First-principles data

When a calcium–tin defect pair (Ca_Ga–Sn_Ga) in GaN (charge +1, spin 1/2, about C1 symmetry, nucleus: Ca with 5 N at 2.19 to 2.96 Å, part of the defect, 2.24 Å from the atom with the most spin) is calculated with r2SCAN on HSE06 geometries (remark: the isotropic part lacks core polarization), the ⁴³Ca Fermi contact coupling is -4.47 MHz and the anisotropic ⁴³Ca hyperfine constant b (A∥ = a + 2b) is -6.84 MHz.